crystal; case; functional; remark; defect level (+3/+2) above the valence band edge of monolayer MoS2 [eV]
an S vacancy with added 2 H near the interface of amorphous HfO2 on monolayer MoS2; 1.5 Å into the monolayer MoS2 from interface 1; HSE06+D3(BJ); "one site in one model; the passivant doesn't stay bonded at the defect; its depth differs with its charge; this method missed its lab check"; 0.01